DFT results

1. tetragonal Mg₃S₄Sn in No. 123, under +3.6% shear between [100] and [001]: DFT (PBEsol) calculated Eg 0.00 eV
2. monoclinic Ag₂MgS₃SeSn in No. 8: GW (G₀W₀@HSE06) calculated Eg 1.83 eV